| Formula | Case | Method | Remark | Result |
|---|---|---|---|---|
| Si32P4O74 model of phosphosilicate glass with one phosphorus atom per eight silicon atoms | one CO2 molecule, at the migration bottleneck of one glass model, inside a ring with 10 Si and 10 O members, centred 2.09 Å from the nearest atom before gas insertion, tightest contact 2.52 Å from guest C to host O | PBE0-D3(BJ) on r2SCAN+rVV10 geometries | not checked against measurements; the glass is a bond-switching model | percolation barrier for permeation through the glass, measured from the free gas 0.77 eV; E_a for diffusion (highest transition state on the easiest route through the glass vs. the most stable site) 1.18 eV |
| Ru(0001), with a quarter layer of O in hcp hollows (2×2) | intact adsorbed InMe3, coverage 0.99 per nm² | r2SCAN on r2SCAN+rVV10 geometries | at best metastable, as a reacted form is lower | work function of the adsorbate-covered surface 4.85 eV |
| polar orthorhombic (Pca21) Hf0.5Zr0.5O2 | (111) film at +3% biaxial strain, one quasi-random Hf16Zr16O64 cell | PBEsol | not checked against measurements | lattice parameter a 5.314 Å; lattice constant b 5.099 Å; unit-cell dimension along the c axis 5.103 Å |
| amorphous In-Ga-Zn-O (In:Ga:Zn = 2:2:1) | O atom (neighbours Zn at 1.98 Å (which has 4 O), In at 2.11 Å (5 O), Zn at 2.12 Å (5 O), In at 2.27 Å (6 O)), melt-quench model no. 4, without defects, 1 eV smearing, energy calibration from the experimental ZnO peak position | r2SCAN with a full core hole | not checked against measurements; a learned potential made the glass | maximum cross-section σ_max of the 1st of 3 O K-edge absorption peaks 0.91 Mb; O K-edge XANES peak height (absolute cross section, 2nd of 3 peaks) 0.75 Mb; oxygen K-edge X-ray absorption cross section at peak 3 of 3 0.56 Mb |